First-principles data

We ran HSE06+D3 on NaInS2 (R-3m) and found that its theoretical least direct gap is 3.13 eV, its theoretical band gap with spin-orbit coupling is 2.88 eV, its density is 4.23 g/cm³ and its energy above competing phases is -87 meV/atom. Experimentally, it has a band gap of 2.3 eV.
We ran r2SCAN meta-GGA on V4GaC2 (Cmcm) and found that its energy of formation is -0.53 eV/atom.